Calculated properties

compound  symmetry  case  theory  remark  result
amorphous indium gallium oxide with an atomic In:Ga ratio of 1:1  -  108 O atoms, pristine structure from quench run 5  r²SCAN  not checked against measurements; a learned potential made the glass  initial-state ΔBE(O 1s), avg. of the 25 atoms bonded to 1 In + 2 Ga vs. avg. of all O 0.10 eV; initial-state ΔBE(O 1s), avg. of the 4 atoms bonded to 1 In + 3 Ga vs. avg. of all O 0.24 eV
a-Al2O3 with 7.2 F/nm²  -  ligand transfer F* + GaCl3 → Cl* + GaFCl2, which hands Cl to a top Al atom (originally bonded to 2 O and 2 F), surface area of 1.11 nm² per cell  r²SCAN+rVV10  one patch of a glass that a learned potential made; the surface is metastable, as it has a lower form  Bader charge of the reacting Al atom in the activated complex 2.58 e; Bader charge of the reacting F atom in the activated complex -0.81 e; Bader charge of the reacting Ga atom in the activated complex 1.82 e; Bader charge of the reacting Cl atom in the activated complex -0.81 e
4H-SiC(000-1) with one H on each top C atom, after adsorbing 3.1 HF per nm²  -  surface area of 0.98 nm² per cell  r²SCAN+rVV10  a rebuilt layer, which a real surface needn't reach; from a provisional projection; on the hexagonally stacked one of this polytype's two terraces  initial-state average ICOHP of the back bonds to Si left unbroken, for surface C that gains 1 added H neighbors -7.24 eV; mean ICOHP per intact C–Si back bond in the modified surface, surface C carrying 1 added H -7.38 eV
gaseous GeF2(OH)2  -  name: difluorodihydroxygermane  G0W0@ωB97X-D3(BJ)//ωB97X-D3(BJ)  not checked against measurements  binding energy of occupied level 9 counted down from the HOMO, degenerate levels counted once 20.7 eV; binding energy of occupied level 10 counted down from the HOMO, degenerate levels counted once 32.4 eV; binding energy of occupied level 11 counted down from the HOMO, degenerate levels counted once 37.1 eV
individual V atom on the (111) surface of Pd  -  -  RPBE  the same calculation in r2SCAN+rVV10 missed its lab check on barriers; functionals disagree on its spin; the slab's magnetism may be an artefact  activation energy for adatom hopping along the easiest direction 0.146 eV
a 4-atom Mn cluster on Pt(111)  -  lowest form found, unreacted with the surface  PBEsol  the same calculation in r2SCAN+rVV10 missed its lab check  energy gain per atom on clustering of isolated adatoms (positive if clustering is favourable) -0.01 eV; detachment energy of one atom to an isolated adatom -0.01 eV; cluster binding energy per atom with respect to atoms in vacuum (> 0 if bound) 4.36 eV; energy to split into supported clusters of 2 and 2 atoms 0.16 eV
zinc-blende GaAs  F-43m  Be on Ga's site next to a vacancy of As, charge -1, spin 1/2, about Cs symmetry, nucleus: As with 4 Ga at 2.44 to 2.49 Å, 2.49 Å from the atom with the most spin, mean of 2 alike  HSE06  this charge is never the stable one; the isotropic part lacks core polarization; in a test radical the isotropic part was over 25% off the all-electron value  ⁷⁵As hyperfine principal component A_1 (ordered by increasing magnitude) 106 MHz; arsenic-75 hyperfine tensor eigenvalue with the middle absolute value 110 MHz; ⁷⁵As hyperfine principal component A_zz (largest in magnitude) 158 MHz
amorphous In-Zn oxide (In:Zn = 1:3)  -  O atom (of a hydroxyl; neighbours Zn at 1.91 Å (which has 4 O), In at 2.16 Å (5 O), In at 2.17 Å (6 O); H at 1.073 Å; 1.07 Å from the defect) at interstitial H (charge +1; as a hydroxyl; nearest metals Zn at 2.4 Å, Zn at 2.5 Å, In at 2.6 Å, In at 2.7 Å and In at 2.7 Å), 1 eV broadening, energy scale calibrated to ZnO's measured peak  LAK with a full core hole on r²SCAN geometries  such values missed their lab check; a learned potential made the glass  leading-edge position of the O K-edge XAS at σ_abs = 0.25 Mb 533.10 eV; O K-edge XAS centroid (528–548 eV) 539.91 eV; O K-edge XANES peak energy (peak 1 of 2) 535.4 eV; O K-edge absorption peak energy (2nd of 2 peaks) 540.8 eV
Ni2Si  Pnma  Co migration by the vacancy mechanism, on Ni's site, paired with a vacancy of Ni, axes b < a < c  RPBE on r²SCAN geometries  -  magnetic moment of Co at the transition state 0.14 μ_B
Si-terminated Mo5Si3(110) slab with adsorbed cyclo[CH(Si)CHCHCHCH]  -  -  optB88-vdW//rev-vdW-DF2  the same calculation in rev-vdW-DF2 missed its lab check; some starts fell apart, so it may be short-lived  formation energy E_f with respect to gaseous SiH4, CH4 and H2 4.79 eV
Zr4Al3  P6/mmm  O at a vacancy of Al near Al on Zr's site, replacing one 2d Zr atom  PBEsol  not checked against measurements  formation energy relative to that of interstitial O next to a vacancy of Zr, vacancy on the 2d Zr site -0.54 eV
In-on-Hf substitutional defect near the amorphous HfO2/amorphous InGaZnO4 heterointerface  -  a-HfO2 side, 2.1 Å from interface 1, site with 7 O nearest neighbors  HSE06  one site in one model; a metastable level; this method missed its lab check  E(0/-1) − E_V, with E_V of amorphous InGaZnO4 1.32 eV; E_C − E_t (0/-1, a-InGaZnO4) 1.31 eV; E(0/-1) − E_V, with E_V of amorphous HfO2 1.00 eV; E_C − E_t (0/-1, a-HfO2) 4.56 eV
amorphous Ga-Zn oxide (Ga:Zn = 1:1)  -  Ga atom (with a share of the trapped electrons; neighbours O at 1.88 and 1.92 Å; H at 1.65 Å; nearest metal Ga at 2.52 Å; 1.15 Å from the defect) at an O vacancy holding one H (charge -1; as H on metal; the missing O was bonded to 2 Ga and 1 Zn; nearest metals Ga at 1.2 Å, Ga at 1.7 Å, Zn at 2.7 Å, Ga at 3.5 Å and Zn at 3.6 Å)  r²SCAN ΔSCF  not checked against measurements; a learned potential made the glass; metals trap two of the electrons; without the cell's charged background, about 0.2 eV higher per unit of positive charge  E_B(Ga 2p) − ⟨E_B(Ga 2p, defect-free film)⟩ -0.30 eV
HCO(ads) on CO-precovered Ir(111) with a CO areal density of 3.9 × 10^14 cm⁻²  -  in-plane cell area 1.03 nm²  rev-vdW-DF2  -  net Bader charge of the adsorbate -0.25 e; adsorption-induced work function change -0.18 eV; maximum harmonic vibrational wavenumber of the adsorbate 2897 cm-1
Pd impurity at the Σ7 (321)[-111] symmetric tilt grain boundary of face-centered cubic Cu  -  substitutional at the most open Cu site, one solute per 0.96 nm²  r²SCAN  this method missed its lab check  solute binding energy relative to a substitutional site in bulk Cu, negative if bound -0.31 eV
hexagonal La2O3  P-3m1  Ni on La's site, charge 0, spin 3/2, about C3v symmetry, nucleus: O with 1 Ni at 1.94 Å and 3 La at 2.35 Å, 1.94 Å from the atom with the most spin  DD-PBE0 on HSE06 geometries  -  isotropic part of the ¹⁷O hyperfine tensor -17.2 MHz; anisotropic ¹⁷O hyperfine coupling constant b (A∥ = a + 2b) -8.43 MHz; e²qQ/h for ¹⁷O -4.19 MHz; atomic spin population (Voronoi partitioning) 0.166 electrons
GaN  -  defect pair of a lithium dopant on a gallium site and hydrogen in an interstitial position, charge -1, atom: Li with 1 H at 1.81 Å, 3 N at 1.92 Å and 3 Ga at 2.66 Å, part of the defect  r²SCAN ΔSCF  such values missed their lab check, which had only other elements  Li 1s core-level shift with respect to Li_Ga in the -2 charge state 0.99 eV; Li 1s initial-state CLS vs. Li_Ga (q = -2) 1.14 eV; final-state component of the Li 1s CLS (vs. Li_Ga with q = -2) -0.15 eV
bare Rh(111)  -  band of the antisymmetric C-H stretch of CH3 bonded to O (2 modes per cell) at the reacting site before the step OMe* → O* + CH3* (earlier: OMe is adsorbed alone), 1.0 nm² cell  PBEsol  not checked against measurements  IR intensity per cell with the field normal to the surface 0.0 km/mol
paratellurite (TeO2)  -  selenium dopant on an oxygen site, under the most favourable growth conditions for the dopant, Δμ_Se = -0.02 eV and Δμ_O = -1.58 eV relative to the elemental phases  r²SCAN with HSE06 band edges  not checked against measurements  formation energy in the +3 charge state with the Fermi level at the valence band maximum -2.12 eV; formation energy in the +2 charge state with the Fermi level at the valence band maximum -1.21 eV; formation energy in the +1 charge state with the Fermi level at the valence band maximum 0.62 eV; formation energy in the 0 charge state with the Fermi level at the valence band maximum 1.74 eV; formation energy in the -1 charge state with the Fermi level at the valence band maximum 5.52 eV; formation energy in the -2 charge state with the Fermi level at the valence band maximum 8.29 eV
InGaZnO4 in the amorphous state  -  O atom (bonded to 1 In and 3 Zn; 2.89 Å from the defect) at interstitial H (charge -1; as H on metal; nearest metals Zn at 1.6 Å, In at 1.9 Å, Zn at 2.5 Å, Ga at 3.5 Å and Ga at 3.5 Å)  HSE06 on r²SCAN geometries  such values missed their lab check; a learned potential made the glass; usually not the lowest form at this charge  ¹⁷O quadrupolar coupling constant C_Q -2.27 MHz
α-cristobalite SiO2(101) slab with 4.9 single Si–OH groups per square nanometer of surface  -  reaction O-WCl5* + H2O → O-WCl4(OH)* + HCl (co-reactant's ligand exchange; following O-H* + WCl6 → O-WCl5* + HCl; the grafted W is bonded to one O of the surface), in-plane supercell area of 1.63 nm²  transition-state theory on HSE06-D3(BJ)//r²SCAN+rVV10  r2SCAN+rVV10 missed its lab check on barriers  log10 of the rate constant (s⁻¹) for reaction from the adsorbed state at 300 °C 0.9; log10 of the rate constant (s⁻¹) for reaction from the adsorbed state at 400 °C 2.6
amorphous Al2O3 on amorphous InGa3Zn2O8  -  Ga atom (bonded to 5 O at 1.85 to 2.29 Å; bonded to the added O; 1.4 Å into the amorphous InGa3Zn2O8 from the interface) at interstitial O (charge -2; 0.8 Å into the amorphous InGa3Zn2O8 from the interface) in a stack  HSE06 ΔSCF  atoms' shifts narrowly missed their lab check; one small model of the interface; includes a wider rearrangement of the stack; atoms move off their sites  gallium 2p binding energy minus its average over the interior of the amorphous InGa3Zn2O8 lacking the defect -0.64 eV
near-surface F diffusion into the Si-terminated ZrSi2(021) slab  -  axes c < a < b, the most weakly bound atom of an adsorbed layer of 9.8 F atoms/nm² (6 per cell), with the others left on the surface, from its most stable site up to 2.58 Å deep to that 2.58 to 5.16 Å deep  RPBE on rescaled rev-vdW-DF2 geometries  not checked against measurements; metastable, as a structure with a displaced host atom lies lower; the saddle leads to a state with another adatom moved  energy barrier for the entire pathway, neglecting zero-point vibrational energy 0.67 eV
W  Im-3m, no. 229  ordered alloy formed by replacing 1 out of every 16 W atoms with Sn, W15Sn cell in Pm-3m, no net charge  r²SCAN  good to about 1 Å³  volume change per Sn atom relative to the pure host 3.4 Å3